compound & system & method & remark & result \\
\hline
α-cristobalite SiO2(101) surface with 4.9 single silanol groups/nm² & reaction O-H* + AlH3(NMe3) → O-AlH2(NMe3)* + H2 (first ligand exchange), A_cell = 1.63 nm² & transition-state theory on r²SCAN+rVV10 & this method missed its lab check on barriers & log10 of the rate constant (s⁻¹) for reaction from the adsorbed state at 300 °C 8.1; log10 of the rate constant (s⁻¹) for reaction from the adsorbed state at 400 °C 8.7 \\
otherwise clean GaSb(110) & reaction PH2* → PH* + H* (decomposition of an adsorbed fragment; the group's H moves to a surface Sb atom that is three or more bonds from its site, and its P atom bonds to a surface Ga atom that is two bonds from its site) at two bonded surface atoms (Ga-PH2 and Sb-H), 1.58 nm² cell & transition-state theory on rev-vdW-DF2//r²SCAN+rVV10 & r2SCAN+rVV10 missed its lab check on barriers; the surface rearranged as it relaxed & lg(k/s⁻¹) at 400 °C 0.8; lg(k/s⁻¹) at 550 °C 2.8; lg(k/s⁻¹) at 700 °C 4.2 \\